## gaseous PtI2⁺, doublet, cation of: platinum diiodide
ωB97X-D3(BJ) results
remark: the ion may have a lower form
ZPVE: 0.034 eV

## gas-phase dissociation SnEtCl3⁻ → SnCl3⁻ + C2H5
ωB97M-V//ωB97X-D3(BJ) results
remark: not checked against measurements
dissociation energy at 0 K: 0.43 eV

## CH2 on the N/Ti-terminated (100) surface of TiN
rev-vdW-DF2 results
remark: this method missed its lab check
E_f (vs. CH4(g), H2(g)): 1.90 eV

## C out-diffusion at Si-terminated IrSi(011), axes b < a < c, 1.3 C atoms/nm², from its most stable site up to 2.15 Å deep to that on the surface
BEEF-vdW + harmonic transition-state theory on rescaled rev-vdW-DF2 geometries and vibrations results
remark: not checked against measurements; a whole plane shifted sideways, so it may depend on the slab's size
log₁₀ k (T = 200 °C, k in s⁻¹): 5.2
log₁₀ k (T = 300 °C, k in s⁻¹): 6.6
log₁₀ k (T = 400 °C, k in s⁻¹): 7.6

## SiH2Cl2 on H-covered Ru(0001) (θ_H = 1 ML, fcc hollows), coverage 0.99 per nm², intact
r2SCAN+rVV10 results
remark: not checked against measurements
ΔE_ads (negative means binding): -0.38 eV

## gaseous BMe2(NEt2), name: (diethylamino)dimethylborane
r2SCAN-D4//ωB97X-D3(BJ) results
remark: this method's mean absolute error is over its lab check's limit
vertical ionisation energy (VIE): 8.42 eV

## Co(0001) (clean surface), C atom (in C8H10O2Ru; bonded to 3 C and Ru; one of 2 alike) of the adsorbed product of the step Ru(dmbd)(CO)3 → Ru(dmbd)(CO)2* + CO* (dmbd = 2,3-dimethylbutadiene), coverage 1.19 per nm²
PBEsol ΔSCF on r2SCAN+rVV10 geometries results
remark: its lab check passed, but had no case like this; the product may have lower forms; a charge-transfer final state, so the main line may lie higher
EB(C 1s) (EF = 0, calibrated to one experimental line): 284.72 eV

## La-doped rutile TiO2 with 2 La replacing Ti and 1 O vacancy per 8 formula units, lowest arrangement found, (110) film at +2% biaxial strain, space group P1, the ideal rutile cell's axes a ≤ b
DFT (PBEsol) results
remark: the same calculation in PBEsol on the r2SCAN+rVV10 structure missed its lab check; the rutile cell is partly reconstructed; for one orientation of the dopants
ion-clamped dielectric constant in the a direction: 4.94
ion-clamped dielectric constant along b: 5.06
optical dielectric constant along the c axis: 5.48

## CoSi [P213, no. 198], freestanding (100) thin film (t = 1.1 nm), 20 atomic layers, both faces Co/Si-terminated and cut 0.87 Å above the next Co/Si layer, with 5.2 F atoms/nm² adsorbed in an ordered layer on the top face, 300 K, current along the less conductive in-plane <100> axis
PBEsol on rescaled r2SCAN geometries results
remark: not checked against measurements; functionals differ widely on its moments
ballistic conductance per unit width at E − EF = -0.2 eV: 3.66 G₀/nm
ballistic conductance per unit width at E − EF = -0.1 eV: 3.48 G₀/nm
ballistic conductance per unit width at E − EF = +0.1 eV: 3.77 G₀/nm
ballistic conductance per unit width at E − EF = +0.2 eV: 3.01 G₀/nm

## A-type La2O3, carbon substituting for oxygen, in its lowest form at each charge
hybrid DFT (HSE06) results
remark: not checked against measurements
change in charged-state formation energy at EF = VBM, q = -2, hydrostatic ΔV/V = -1.5%: 134 meV
change in charged-state formation energy at EF = VBM, q = -2, hydrostatic ΔV/V = +1.5%: -134 meV
change in defect formation energy at -2% biaxial strain in the (001) plane for charge state -2, with the Fermi level at the VBM: 46 meV
change in defect formation energy at +2% biaxial strain in the (001) plane for charge state -2, with the Fermi level at the VBM: -296 meV
E_form(ε = -1%) − E_form(ε = 0), uniaxial σ ∥ [100], q = -2, EF = EV, lowest-energy orientation: -52 meV
E_form(ε = +1%) − E_form(ε = 0), uniaxial σ ∥ [100], q = -2, EF = EV, lowest-energy orientation: -38 meV

## diamond cubic Si [Fd-3m, no. 227], complex formed by a germanium substitutional and a nitrogen substitutional, charge 0, spin 1/2, about C3v symmetry
DD-PBE0 on HSE06 geometries results
remark: sensitive to the k-mesh
total germanium spin population: 0.45 electrons
total nitrogen spin population: 0.07 electrons
total silicon spin population: 0.48 electrons

## CO/GaN(10-10) adsorption system with a bare substrate, coverage 1.01 per nm², intact
rev-vdW-DF2//r2SCAN+rVV10 results
remark: not checked against measurements
ΔE_ads (negative means binding): -0.72 eV

## gaseous Sn(CH2SiMe3)Cl3
PBE0-D3(BJ) results
electric dipole moment: 4.22 D
HOMO energy, E_HOMO: -8.52 eV
computed E_gap (HOMO-LUMO): 6.58 eV
ZPE correction to the electronic energy: 371.8 kJ mol⁻¹
standard molar entropy at 298 K: 536 J/(mol K)
harmonic wavenumber of the strongest infrared band: 859 cm^-1

## subsurface interstitial O under the Al-terminated γ-TiAl(110) surface, indices of the four-atom cell, 1.5 O atoms/nm², most stable site up to 2.15 Å deep
rev-vdW-DF2 results
remark: this method missed its lab check on pure metals
E_abs(O) relative to gas-phase H2O minus H2 (negative = energetically favorable): -1.47 eV
energy with respect to surface-adsorbed O: 0.58 eV

## L21 Pd2ScAl, r2SCAN structure
LAK + Boltzmann transport with a constant relaxation time results
remark: the same calculation in r2SCAN missed its lab check on Hall coefficients for a constant mean free path; the lattice has imaginary phonons at 295 K in one or more functionals
weak-field ordinary Hall coefficient at 295 K: 0.659 ×10⁻¹⁰ m³/C

## Sc-for-Al and O-for-N co-substitution pair at the (10-10) 180° domain wall of wurtzite-structure AlN, the zigzag inversion boundary IDB*, charge +1, defect at (0.333, 0.667, 0) and (-0.333, 0.333, 0) of the non-polar parent's cell, one defect per 185 Å² of wall
r2SCAN+rVV10 results
remark: not checked against measurements; uncorrected for its images' field, which can attract the wall
defect-to-DW binding energy (positive means attraction): 0.228 eV
absolute domain-to-domain energy difference of the defect: 0.000 eV

## isolated neutral He–Y atom pair, lowest electronic state found, relative to the separate atoms
scalar-relativistic CCSD(T) results
remark: not checked against measurements
pair potential V(r) at r = 0.3 Å: 706.1 eV
pair potential V(r) at r = 0.35 Å: 511.4 eV
pair potential V(r) at r = 0.4 Å: 378.0 eV
pair potential V(r) at r = 0.45 Å: 282.2 eV
pair potential V(r) at r = 0.5 Å: 212.6 eV
pair potential V(r) at r = 0.6 Å: 125.2 eV

## monoclinic HfO2 [P21/c], interstitial Li, charge 0, spin 1/2, about C1 symmetry, nucleus: Hf with 7 O at 2.05 to 2.26 Å and 1 Li at 2.43 Å, with the most spin
DD-PBE0 on HSE06 geometries results
remark: this charge is never the stable one
net spin within the atom's Voronoi cell: 0.289 electrons

## YMgAg [P-62m, no. 189], r2SCAN structure
r2SCAN + spin-orbit coupling results
ρ₀λ product along a (constant mean free path approximation): 22.3 ×10⁻¹⁶ Ω m²
ρλ along the c axis at constant λ: 9.05 ×10⁻¹⁶ Ω m²
ρλ product (constant mean free path, from the direction-averaged conductivity): 15.0 ×10⁻¹⁶ Ω m²

## amorphous HfO2 capacitor with TiN(001) electrodes and 5.2 excess O atoms per nm², Hf atom (bonded to 7 O at 2.07 to 2.48 Å and 1 Cl at 2.76 Å; bonded to the added Cl; 3.4 Å into the amorphous HfO2 from the electrode's outer plane) at Cl on O's site (2.3 Å into the amorphous HfO2 from the electrode's outer plane) in a stack
PBEsol ΔSCF on r2SCAN geometries results
remark: atoms' shifts narrowly missed their lab check; one small model of the interface; the stack has a lower, rebuilt form; the shift's zero is unsure by a few tenths of an eV; the frozen core made Hf's shifts 21% too large in test molecules
ΔEB(Hf 4f) relative to the mean EB 3 to 5.5 Å from the metal in amorphous HfO2 without the defect: 0.52 eV
Hf 4f ΔBE, initial-state part (ref. mean line 3–5.5 Å from the metal in defect-free a-HfO2): 0.76 eV
core-hole screening contribution to the Hf 4f binding energy shift, referenced to the average over sites 3–5.5 Å from the metal in defect-free a-HfO2: -0.24 eV

## one Zn atom on free-standing monolayer 1H-WS2 with one S vacancy in the upper face, where it lands from below
r2SCAN+rVV10 results
remark: this method missed its lab check
Δz from the sheet mid-plane (positive upward): -4.40 Å

## gaseous SbH2(NMe2)⁻, doublet, anion of: (dimethylamido)dihydridoantimony
ωB97X-D3(BJ) results
remark: the ion is at best metastable
Sb Hirshfeld charge: -0.21 e
lowest Hirshfeld charge on a terminal H atom bonded to the central Sb: -0.18 e
maximum Hirshfeld charge among terminal H ligands on the Sb center: -0.10 e
Hirshfeld group charge q(NMe₂): -0.50 e
Hirshfeld spin on Sb: 0.62
lowest Hirshfeld spin on a single terminal H at the Sb centre: 0.01

## amorphous In-Zn-O with In:Zn = 1:1, In atom (bonded to 5 O; 2.61 Å from the defect) at interstitial H (charge -1; as H on metal; nearest metals Zn at 1.6 Å, Zn at 1.8 Å, In at 2.6 Å, In at 2.8 Å and Zn at 3.2 Å)
LAK on r2SCAN geometries results
remark: such values missed their lab check, which had only other elements; a learned potential made the glass; usually not the lowest form at this charge; includes a lasting rearrangement of the glass
¹¹⁵In NQCC (C_Q): -189 MHz

## 5-layer stack of MoS2 in AbA CaC BcB CaC AbA stacking, sites lettered from the bottom, anions in capitals
rev-vdW-DF2 results
remark: not checked against measurements
vacuum-aligned VBM (upper-side vacuum): -5.599 eV
E_CBM − E_vac (top side): -4.653 eV

## bare rutile SnO2(110), ordered monolayer of the thiol C8H18S (R-SH → RS* + H*, R = octyl, H* on a surface anion), 3.11 molecules per nm², 2 per cell
optB88-vdW on rev-vdW-DF2 geometries results
remark: this kind of calculation missed its lab check; sensitive to the slab's thickness; such changes were mostly too negative
coating-induced work function change Δφ from the vacuum level shift under flat-band conditions: -1.40 eV

## Ni3Al [Pm-3m, no. 221], O bound to the Al vacancy, O next to 4 Ni and 1 Al, including the vacancy's formation, O taken from H2O with release of H2, removed Al referred to the pure element
PBEsol on rescaled r2SCAN geometries results
remark: not checked against measurements; run without spin, though r2SCAN would give the crystal moments
heat of solution without zero-point correction: 5.12 eV
solution energy E_sol with r²SCAN ZPE: 4.91 eV

## otherwise hydrogen-covered silicon (110) surface, reaction SnH3* → SnH* + H2(g) (elimination from an adsorbed fragment; the group's H leaves with one of its own H atoms) at two bonded surface atoms (Ge-SnH3 and Ge-H), 1.25 nm² cell
transition-state theory on RPBE//r2SCAN+rVV10 results
remark: not checked against measurements; a higher saddle may lie on the way; the surface rearranged as it relaxed
common logarithm of the reaction rate constant over the barrier (s⁻¹) at T = 400 °C: 4.1
common logarithm of the reaction rate constant over the barrier (s⁻¹) at T = 600 °C: 6.2
common logarithm of the reaction rate constant over the barrier (s⁻¹) at T = 800 °C: 7.5
common logarithm of the reaction rate constant over the barrier (s⁻¹) at T = 1000 °C: 8.4

## gaseous SeMe(vinyl), name: methyl(vinyl)selenium
binary-encounter-Bethe (BEB) theory on Hartree-Fock orbitals with an ωB97M-V threshold results
remark: not checked against measurements
maximum of the total ionization cross section σ_ion(E) for electron collisions: 12.0 Å²
electron ionization (EI) cross-section peak energy: 67 eV

## (101) face of alpha-cristobalite SiO2 carrying 4.9 hydroxyls per square nanometre as single silanols, C atom (in C16H41N4Nb; bonded to 2 H, N and C; C-N 1.46 Å, C-C 1.53 Å; one of 5 alike) of reacted Nb(NtBu)(NEt2)3 (turned into C16H41N4Nb (with H2 from the slab, on O)), coverage 0.61 per nm²
HSE06 ΔSCF on r2SCAN+rVV10 geometries results
remark: not checked against measurements; other products may be lower
core-level C 1s binding-energy shift (relative to C bonded to 2 H, N and C in gaseous Nb(NtBu)(NEt2)3): 0.78 eV

## gas-phase formation of Rh(CH2CHCH2)2Cl and BCl2CH2CHCH2 from Rh(CH2CHCH2)3 and BCl3 via ligand exchange
PBE0-D3(BJ)//ωB97X-D3(BJ) results
remark: not checked against measurements
enthalpy of reaction at 298 K: 18.1 kJ mol⁻¹

## adsorbed BCl3 on amorphous Al2O3 at an OH coverage of 7.2 groups per nm², coverage 0.90 per nm², intact
HSE06-D3//r2SCAN+rVV10 results
remark: not checked against measurements; one small patch, and a learned potential made the glass; the surface is metastable, as it has a lower form; a bond of the surface opens
ΔE_ads (negative means binding): -1.97 eV

## O at the coincidence interface of Mo(001) with TiN(001), one solute atom per 0.79 nm², matched at 8:9 surface cells, rotated by 45°, TiN strained by -0.7% and -0.7%
RPBE results
remark: the same calculation in r2SCAN missed its lab check; an idealized interface, with no sites tried inside the TiN
Δ(2γ_int) per solute atom in the Rice-Wang model, solute on the TiN fracture surface (negative = embrittling): -0.20 eV